otherwise H-covered Ge(001)-2×1, reaction Ge2H6(g) → GeH3* + GeH3* (dissociative adsorption; GeH3 goes to the Ge atom and GeH3 to the P atom) at the two atoms of one dimer (bare Ge and bare P), 2.56 nm² cell by rev-vdW-DF2//r²SCAN+rVV10 (remark: r2SCAN+rVV10 missed its lab check on barriers) -> activation barrier relative to the adsorbed state 0.66 eV, transition-state energy relative to the separated reactants 0.35 eV, activation energy of the reverse reaction 0.99 eV, energetic span of the reaction path (largest rise from any state to a later one) 0.66 eV
Mg- and W-codoped o-ZrO2 (Pca2₁), Mg at 3.12% and W at 3.12% of the cation sublattice, zero stress, single Zr30MgWO64 SQS, homogeneous polarization switching via the tetragonal phase by HSE06 on r²SCAN+rVV10 geometries (remark: not checked against measurements) -> polarization switching barrier 35.2 meV per formula unit
amorphous phase of In-Ga-Zn-O with 4:2:3 cation stoichiometry, In atom (bonded to 6 O; 3.94 Å from the defect) at an O vacancy with one H 3.5 Å away (charge -1; as H on metal; the missing O was bonded to 3 In and 1 Zn; the metals nearest to the vacant site are In at 1.9 Å, In at 2.2 Å, In at 2.2 Å, In at 2.4 Å and Zn at 2.9 Å) by r2SCAN (remark: such values missed their lab check, which had only other elements; a learned potential made the glass; it may ionize in a larger cell; metals trap two of the electrons, and in HSE06 such forms are almost never as stable as charge +1) -> indium-115 quadrupolar coupling C_Q -216 MHz, electric field gradient asymmetry parameter 0.46
thermal ALD of MoSi2 by sequential MoBr4 and then SiH3Cl exposures on Mo/Si-terminated tetragonal-phase MoSi2(110), doses: 10 Pa for 2 s then 100 Pa for 10 s, with 5 s purges by a mean-field microkinetic model on RPBE//rev-vdW-DF2 (worse than guessing on published processes) (remark: this model missed its lab check; growth from the precursor alone may be false; a dose's limit may be the assumed depth at some temperatures) -> minimum temperature of the ALD window, scanned from 50 to 400 °C 225 °C, upper bound of the ALD temperature window, 50–400 °C scan 400 °C
Si-I, complex of a substitutional N dopant and a substitutional S dopant (NSi–SSi), charge 0, spin 1/2, about C3v symmetry, nucleus: S with 3 Si at 2.31 Å, part of the defect, 2.31 Å from the atom with the most spin by HSE06 (remark: the cell is far too small for this state; sensitive to the k-mesh; the isotropic part lacks core polarization) -> sulfur-33 hyperfine interaction principal value closest to zero 136 MHz, intermediate-magnitude principal value of the ³³S hyperfine tensor 136 MHz, ³³S principal hyperfine coupling constant of largest magnitude 140 MHz
surface step Ir(acac)3* + O* → Ir(acac)2* + CH3C(O)2CHC(CH3)O* on the iridium (100) surface, acac: acetylacetonate by optB88-vdW//rev-vdW-DF2 (remark: the same calculation in rev-vdW-DF2 missed its lab check; the saddle is only one stage's, and another may be higher; DFT didn't follow the whole path) -> E_a relative to separately adsorbed reactants 1.48 eV
In-site Al near the a-Al2O3/a-In3GaZn2O8 interface, 0.1 Å into the amorphous Al2O3 from interface 1, at a site bonded to 5 O, Fermi level at the VBM of amorphous In3GaZn2O8, against fcc Al and tetragonal In by HSE06 (remark: one site in one model; a hybrid's energy for a metal is a doubtful reference; not checked against measurements) -> E_f (q = +2) -5.59 eV, E_f (q = +1) -4.33 eV, E_f (q = 0) -3.55 eV
H3O⁺-assisted cleavage of the Si–N bond of Si(NHSiH3)(OH)2-NHSiH3 (a Si3N4 model cluster) by HF in water, associative reaction path, 1 M etchant as a preformed complex, 3 added explicit waters by ωB97M-V/C-PCM//B3LYP-D4 (remark: this method missed its lab check; rough, as its top isn't a saddle; ωB97M-V's Si-N barriers are far below those from measured etch rates) -> ΔG‡ at 25 °C (maximum rise in G from the reactants or any prior minimum) 34.7 kJ/mol, log10 of the pseudo-first-order Eyring rate constant per bond in s⁻¹ at 25 °C and 1 mol/L preassociated etchant 6.7
Co(iPr-dad)2 adsorbed on Co/Si-terminated CoSi2(110), iPr-dad: 1,4-diisopropyl-1,4-diazabutadiene by rev-vdW-DF2 (remark: this method missed its lab check on binding energies) -> harmonic Gibbs free energy of adsorption at 10 Pa and 200 °C 0.03 eV, harmonic Gibbs free energy of adsorption at 10 Pa and 300 °C 0.37 eV, harmonic Gibbs free energy of adsorption at 10 Pa and 400 °C 0.70 eV
amorphous phase of In-Ga-Zn-O with 3:1:1 cation stoichiometry, O atom (bonded to 3 In and 1 Ga; 4.00 Å from the defect) at interstitial H (charge -1; as a hydroxyl; nearest metals Ga at 2.5 Å, In at 2.6 Å, In at 2.7 Å, Zn at 2.8 Å and In at 2.8 Å) by r2SCAN (remark: not checked against measurements; a learned potential made the glass; it may ionize in a larger cell; metals trap two of the electrons, and in HSE06 such forms are almost never as stable as charge +1; without the cell's charged background, about 0.2 eV higher per unit of positive charge; with the core hole its sign may differ) -> initial-state O 1s core-level shift (CLS) from the mean O binding energy in the defect-free film -0.05 eV, change in the atom's initial-state O 1s binding energy on introducing the defect -0.05 eV
4H-SiC, Fe at the C position (FeC), 4H polytype, quasi-cubic (k) C site, charge state +1, 1 unpaired electron, Fe relaxed off-site into an interstitial-beside-vacancy configuration, no free-carrier scattering, direction-averaged by PBEsol (partly with r²SCAN force constants) + T-matrix and Boltzmann transport (remark: the same calculation in r2SCAN missed its lab check on dopants that give free carriers; the defect's scattering is probably a little low; leaves out scattering by the defect's spin or reorientation; may not be converged in the phonon mesh; from a small supercell, whose images affect the defect strongly) -> threshold defect concentration (10% decrease in lattice thermal conductivity κ_lat, 300 K) 1.1e+18 cm^-3, threshold defect concentration (50% decrease in lattice thermal conductivity κ_lat, 300 K) 2.2e+19 cm^-3
hexagonal La2O3 (space group P-3m1), Ge at the La position (GeLa), M_tot = 0 μ_B at q = -1, M_tot = 1 μ_B at q = -2 by DD-r²SCAN (remark: one charge is never the lowest (negative U); such values missed their lab check) -> Franck–Condon relaxation energy in charge state -1 after a vertical transition from charge state -2 2.09 eV
the reaction RhCl(CO)2* → RhCl(CO)* + CO* on Al/Rh-terminated RhAl(110) precovered with 5.9 CH3 per nm², 1.01 nm² cell by optB88-vdW//rev-vdW-DF2 (remark: the same calculation in rev-vdW-DF2 missed its lab check on clean surfaces' barriers; it may split as it lands) -> reaction barrier measured from the adsorbed reactant 0.37 eV
layered hexagonal AlN alloyed with Mg and Zr (8.33% and 8.33% of the cation sublattice, respectively), flat layers imposed, on a wurtzite-phase (0001) template at +3% epitaxial strain, single quasirandom Al40Mg4Zr4N48 supercell by PBEsol (remark: not checked against measurements) -> relative energy with respect to the wurtzite film 107.2 meV per formula unit
tantalum silicide (TaSi2) (space group P6_222), V_Ta–O complex by PBEsol on rescaled r²SCAN geometries (remark: not checked against measurements) -> log10 of the vacancy concentration per host atom required to trap 50% of the O at 100 °C -24.9, log10 of the vacancy concentration per host atom required to trap 50% of the O at 400 °C -14.1, log10 of the vacancy concentration per host atom required to trap 50% of the O at 800 °C -9.0
ordered inverse spinel Zn2SnO4 (space group P4_122), Ir at the Zn position (IrZn), at the 4a Wyckoff position with 6 O nearest neighbours, average distance 2.13 Å by HSE06 (remark: spin-orbit coupling matters here, and is left out; less sure for a partly filled d or f shell; the host's gap may be too narrow) -> (3+/2+) CTL above the VBM 0.33 eV, (3+/2+) CTL below the CBM 2.98 eV, (2+/+) CTL above the VBM 1.45 eV, (2+/+) CTL below the CBM 1.86 eV
an α-In2Se3-type monolayer of AlGaSe3 (Se-Al-Se-Ga-Se from the bottom), the polar form is the one with its fourfold metal below, in a form with sixfold metals and the middle anion centred (AbCaB), on the polar form's lattice by r2SCAN (remark: not checked against measurements) -> energy relative to the polar phase 273.29 meV per 5-atom cell
bare (110)-oriented RuAl surface, ordered monolayer of the thiol C6H6S (R-SH → RS* + ½ H2, R = phenyl), 2-molecule cell, 3.19 molecules/nm² by rev-vdW-DF2 (remark: r2SCAN+rVV10's magnetism here may be an artefact; a ring has leant over, and binds through its carbons) -> average number of bonds formed with the substrate 5.5 per molecule, mean molecule–substrate sulfur–ruthenium bond distance 2.34 Å, mean molecule–substrate carbon–ruthenium bond distance 2.28 Å, C–Al adsorption bond length (C of the molecule, Al of the surface) 2.30 Å, S–Al adsorption bond length (S of the molecule, Al of the surface) 2.54 Å
ZB InP, complex of a P antisite on the In site and an In-site vacancy (PIn–VIn), charge 0, spin 1/2, about Cs symmetry, nucleus: In with 4 P at 2.55 to 2.58 Å, 2.55 Å from the atom with the most spin, mean of 2 alike by DD-PBE0 on HSE06 geometries (remark: a lower, rearranged state exists) -> atomic spin population (Voronoi partitioning) 0.007 electrons
pristine α-Al2O3(0001), Cl atom (in C2H6ClSi; bonded to Si) of reacted SiMe2Cl2 (split into C2H6ClSi (on O) and Cl (on Al)), adsorbed at an areal density of 0.73/nm² by r²SCAN+rVV10 (remark: other products may be lower) -> Cl–Si bond length 2.09 Å, height h above the top non-H atom of the adsorbate-free slab 2.6 Å
monoclinic ZrO2 (space group P21/c), Ga on Zr's site next to Nb on Zr's site, charge +1, spin 1/2, about C1 symmetry, nucleus: O with 1 Ga at 1.91 Å and 2 Zr at 2.04 to 2.15 Å, 2.74 Å from the atom with the most spin by DD-PBE0 on HSE06 geometries (remark: a lower, rearranged state exists) -> a_iso(¹⁷O) -4.01 MHz, ¹⁷O dipolar hyperfine coupling T (A∥ = a_iso + 2T) -4.52 MHz, quadrupolar coupling constant χ of oxygen-17 -2.43 MHz, atomic spin population (Voronoi partitioning) 0.024 electrons
Ta2N (space group P-3m1), free-standing 1.08 nm diameter [2-1-10] nanowire, 21 atoms per repeat, as Ta14N7 by r2SCAN (remark: magnetic here, unlike the bulk, perhaps spuriously) -> maximum atomic magnetic moment 0.48 Bohr magnetons, minimum atomic magnetic moment m_min (negative when opposite to the largest moment) -0.32 Bohr magnetons, summed site magnetic moments Σm_i per 21-atom cell 0.60 Bohr magnetons
Nb self-diffusion along the Σ3 (111)[1-10] symmetric tilt grain boundary in bcc Nb by PBEsol (remark: the same calculation in r2SCAN missed its lab check; the interface's composition is only metastable; a lower structure of the clean boundary exists) -> E_f(V_Nb) -0.19 eV, energy of formation of a Nb self-interstitial 0.59 eV
SiH2Cl adsorbed on Si-terminated IrSi(011) (axes b < a < c) precovered with 4.4 PF3 per nm², surface cell area 1.57 nm² by rev-vdW-DF2 -> Bader net charge Q_ads 0.31 e, adsorption-induced work function change -0.07 eV, highest-frequency harmonic mode of the adsorbate 2233 cm^-1
a-In2O3:O_i, mean value over the sites by HSE06 + transition-state theory with r²SCAN prefactors (remark: a learned potential made the glass; not checked against measurements; it may sooner change its charge at most sites; a lower hop is often missed; leaves out hops that are too fast for the theory, which lowers the mean) -> log10 ν for the lowest-barrier move of the extra oxide ion, ν in s⁻¹, q = -2, at 100 °C 0.8, log10 ν for the lowest-barrier move of the extra oxide ion, ν in s⁻¹, q = -2, at 250 °C 4.3, log10 ν for the lowest-barrier move of the extra oxide ion, ν in s⁻¹, q = -2, at 400 °C 6.2
As2Se3 in non-crystalline form, one triplet O2 molecule, static geometry at the minimum-energy site of one simulation cell, centre 2.79 Å from the closest atom of the guest-free glass, closest contact O···As = 2.81 Å by r²SCAN+rVV10 (remark: a learned potential made the glass; the search can miss sites where the gas takes an electron or reacts) -> highest harmonic vibrational wavenumber of the guest in the rigid glass 1470 cm^-1, 2nd highest harmonic frequency from the guest-only partial Hessian 170 cm^-1, 3rd highest harmonic frequency of the guest (host atoms fixed) 120 cm^-1, 4th largest harmonic wavenumber of the guest species with the host immobilized 80 cm^-1, 5th largest harmonic wavenumber of the guest species with the host immobilized 70 cm^-1, 6th largest harmonic wavenumber of the guest species with the host immobilized 40 cm^-1
β-Si3N4(0001) surface terminated with 6.0 NH2 and 6.0 NH per nm², gain peak (mostly the antisymmetric C-H stretch of CH2 bonded to C and Si) in the infrared difference spectrum (after less before, reacting groups only, field normal to the surface, 20 cm-1 line width) of the step N-H* + Si(nPr)(OMe)3 → N-Si(nPr)(OMe)2* + MeOH, cell area 1.5 nm² by r²SCAN+rVV10 (remark: such values missed their lab check in r2SCAN+rVV10; the product may have lower forms) -> harmonic frequency 3013 cm^-1
amorphous In-Ga-O with In:Ga = 3:1, O atom (bonded to 3 In and 1 Ga; 3.41 Å from the defect) at interstitial H (charge -1; as a hydroxyl; nearest metals In at 2.5 Å, In at 2.5 Å, In at 2.8 Å, In at 3.0 Å and In at 3.3 Å) by HSE06 on r²SCAN geometries (remark: such values missed their lab check; a learned potential made the glass; it may ionize in a larger cell; metals trap two of the electrons, and in HSE06 such forms are almost never as stable as charge +1; includes a lasting rearrangement of the glass) -> C_Q(¹⁷O) 2.40 MHz
bare Ge(100), with buckled dimers (p(2×2)), N atom (bonded to 2 C and Si) of intact adsorbed SiH(NMe2)3, coverage 0.78 per nm² by HSE06 ΔSCF on r²SCAN+rVV10 geometries (remark: not checked against measurements) -> ΔBE(N 1s) vs. N bonded to 2 C and Si in SiH(NMe2)3(g) 1.02 eV
amorphous In-Zn-O with In:Zn = 1:1, Zn atom (bonded to 4 O at 1.89 to 2.00 Å), pristine, quenched model 7 by r2SCAN (remark: such values missed their lab check; a learned potential made the glass) -> electric quadrupole interaction constant C_Q(⁶⁷Zn) -21.8 MHz, electric field gradient asymmetry parameter 0.13
amorphous In-Ga-O with In:Ga = 1:2, Ga atom (with a share of the trapped electrons; neighbours O at 1.82, 1.98 and 1.99 Å; nearest metal Ga at 2.42 Å; 1.44 Å from the defect) at an O vacancy (charge 0; the missing O was bonded to 3 Ga; nearest metals Ga at 1.4 Å, Ga at 1.6 Å, Ga at 2.3 Å, In at 3.2 Å and In at 3.7 Å) by LAK on r²SCAN geometries (remark: such values missed their lab check; a learned potential made the glass; includes a lasting rearrangement of the glass) -> NQCC C_Q for Ga-71 -31.0 MHz, electric field gradient asymmetry parameter 0.29
luzonite Ga0.75Al0.25As (space group P-43m), Gd at the Al position (GdAl), ordered alloy, chemical potentials referenced to the elemental phases by rev-vdW-DF2 with HSE06 band edges (remark: the guest's 4f shell is frozen; not checked against measurements) -> formation energy for E_F in the middle of the band gap 0.51 eV, lowest-formation-energy charge state at midgap 0.00 e